DFT results

We ran r2SCAN+D3(BJ) on triclinic C₇H₇ClO₄ (P1̄, no. 2) (+1.5% biaxial strain in the (010) plane) (remark: doubtful) and found that its electron effective mass is 6.51 m₀.
When Ag3NbO4 (I-42m) is calculated with PBEsol (remark: doubtful: the gap is so narrow that the bands may be inverted), the electron effective mass is 0.52 m₀.
We ran rev-vdW-DF2 on triclinic AlSeCl₇ (P1, no. 1) (remark: doubtful) and found that its electron effective mass is 4.43 m₀.
We ran r2SCAN on monoclinic Ag₄Cd₂SiGeS₈ (Pm, no. 6) and found that its electron effective mass is 0.20 m₀.
We ran r2SCAN+D3(BJ)-ATM+SOC on triclinic C₁₀H₈Cl₂F₂N₂Pt (P1̄, no. 2) (at 1.5 GPa) and found that its electron effective mass is 2.03 m₀.
We ran r2SCAN on rhombohedral CaLi₄Sb₂ (R3̄m, no. 166) and found that its electron effective mass is 0.38 m₀.
We ran HSE06 on tetragonal Ca₂SnSiP₄ (I4̄, no. 82) and found that its electron effective mass is 0.59 m₀.
When rhombohedral In₂SSe₂ (R3m, no. 160) is calculated with r2SCAN+D3(BJ), the electron effective mass is 0.23 m₀.